First-principles data

When the (110) surface of Mg8Pt2Ni in C2/m (8.5 Å film) is calculated with PBEsol, the surface energy is 1.05 J/m².

We ran r²SCAN+SOC on the (010) surface of orthorhombic ScHf3Pt2 intermetallic in #26 (8.1 Å thick layer) (remark: doubtful: it includes the strain energy of another functional's geometry) and found that its surface energy is 2.11 J/m².

We ran PBEsol on the (101) surface of tetragonal ordered Zr2Ge0.5Si0.5 in #124 (6.2 Å thick layer) and found that its surface energy is 2.12 J/m².

We ran r²SCAN+D3(BJ)-ATM on the (010) surface of orthorhombic Ag2Se (silver selenide) in #62 (7.2 Å thick layer) and found that its surface energy is 0.61 J/m².